amorphous indium zinc oxide with an atomic In:Zn ratio of 1:1, O atom (bonded to 3 In and 1 Zn; 3.75 Å from the defect) at interstitial H (charge -1; as a hydroxyl; nearest metals Zn at 2.5 Å, Zn at 2.5 Å, In at 2.6 Å, In at 2.9 Å and In at 3.1 Å) by HSE06 on r²SCAN geometries (remark: such values missed their lab check; a learned potential made the glass; it may ionize in a larger cell; metals trap two of the electrons, and in HSE06 such forms are almost never as stable as charge +1; includes a lasting rearrangement of the glass) => electric quadrupole coupling constant C_Q of the O-17 nucleus -3.35 MHz
diffusion of subsurface N toward the stepped Mo(321) surface, N overlayer of areal density 10.8 nm⁻² (6 atoms per cell), most weakly held atom rising from its optimal site 2.15 to 4.3 Å beneath the surface to its optimal site no more than 2.15 Å beneath it, remainder left adsorbed by RPBE on rescaled rev-vdW-DF2 geometries (remark: not checked against measurements; a whole plane shifted sideways, so it may depend on the slab's size) => effective barrier for the overall process, ZPE not included 1.22 eV
aqueous Si(OH)3-CH2Si(OH)3 + HF2⁻ reaction (Si-C bond broken, SiC or SiCO cluster model), 1 M etchant, 3 more waters treated explicitly, associative channel by ωB97M-V/SMD//B3LYP-D4 (remark: this method missed its lab check; the change with temperature is unreliable) => largest free energy barrier at 80 °C measured from the reactants or any preceding minimum 150.9 kJ mol⁻¹, log10 of the per-bond transition state theory rate in s⁻¹ at 80 °C in 1 M etchant -9.5
a-InGaZnO (In:Ga:Zn = 4:1:1), Ga atom (with a share of the trapped electrons; neighbours O at 1.82, 1.84 and 1.95 Å; nearest metal In at 2.60 Å; 1.47 Å from the defect) at an O vacancy with one H 3.2 Å away (charge -1; as H on metal; the missing O was bonded to 2 In, 1 Ga and 1 Zn; the metals nearest to the vacant site are Ga at 1.5 Å, In at 1.9 Å, In at 2.1 Å, Ga at 3.7 Å and In at 3.8 Å) by r2SCAN (remark: a learned potential made the glass; it may ionize in a larger cell; metals trap two of the electrons, and in HSE06 such forms are almost never as stable as charge +1; includes a lasting rearrangement of the glass) => change in atomic-sphere s occupancy Δn_s (same atom, with the defect minus without) 0.10
zinc-blende cadmium(II) telluride, complex formed by a Na substitutional on Cd and an Ag substitutional on Cd (Na_Cd–Ag_Cd), charge 0, Cs symmetry, local vibrational mode: the highest of 4 found about its light atoms by HSE06 at r²SCAN's lattice (remark: may lie within the host's longitudinal optical band) => ω_harm (64-site cell, 1 k-point) 168 1/cm
amorphous gallium zinc oxide with an atomic Ga:Zn ratio of 1:5, Zn atom (bonded to 4 O at 1.94 to 2.06 Å) (the higher in coupling of 2 such), sample 4, generated by quenching, no defect introduced by r2SCAN (remark: such values missed their lab check; a learned potential made the glass; the sign means little, as η is near 1) => ⁶⁷Zn NMR quadrupolar coupling parameter C_Q -16.9 MHz, asymmetry parameter η of the electric field gradient tensor 0.99
gas-phase abstraction step Co(TMEDA)Cl2 + NH2 → Co(CH3N(CH3)CH2CHN(CH3)CH3)Cl2 + NH3, tmeda: tetramethylethylenediamine by r²SCAN-D4//ωB97X-D3(BJ) (remark: the same calculation in ωB97M-V missed its lab check on activation energies; spin-contaminated) => transition-state enthalpy relative to the separated reactants at 298 K for the triplet pathway -40.6 kJ mol⁻¹
a single Pd adatom on Ge(100)-(2×1), with one H on each dimer atom by PBEsol (remark: the same calculation in r2SCAN+rVV10 missed its lab check on metal adatoms; a lower site may have been missed; the adatom is metastable, as it's lower once it enters or rearranges the surface) => adatom adsorption energy, E_ads = E(slab+atom) − E(slab) − E(atom) -3.133 eV